Computed values

| compound | space group | case | method | result |
|---|---|---|---|---|
| Nb₇Ni | Im-3m, No. 229 | keeping the V₇Ni lattice | DFT (r2SCAN) | max. atomic spin moment m_s 0.000 μB; Poisson's ratio (Hill) 0.364; longitudinal wave speed c_L in a polycrystal 7.526 km s⁻¹; polycrystalline transverse sound velocity 3.475 km s⁻¹; Debye temperature Θ_D from the average sound velocity 498.7 K |
| CrRuBr₆ | C2/m, No. 12 | - | hybrid DFT (HSE06) | max. atomic spin moment m_s 3.342 μB |